DFT results

crystal	symmetry	system	functional	remark	initial-state In 3d core-level binding energy shift relative to the pristine crystal for an atom 2.4 Å from the defect center [eV]	initial-state ΔE<sub>B</sub>(In 3d), defective minus perfect crystal, for a single atom 2.7 Å from the defect centre (lower signed value of 2 site types there) [eV]	initial-state In 3d core-level binding energy shift relative to the pristine crystal for an atom 2.7 Å from the defect center (higher value of 2 inequivalent site types at that distance) [eV]	initial-state In 3d core-level binding energy shift relative to the pristine crystal for an atom 3.2 Å from the defect center [eV]	initial-state In 3d core-level binding energy shift relative to the pristine crystal for an atom 3.3 Å from the defect center [eV]	initial-state In 3d core-level binding energy shift relative to the pristine crystal for an atom 3.4 Å from the defect center [eV]
bixbyite In2O3	Ia-3	Se on O's site, charge +2	r²SCAN	such values missed their lab check, which had only other elements	1.27	0.90	0.98	1.10	0.78	0.70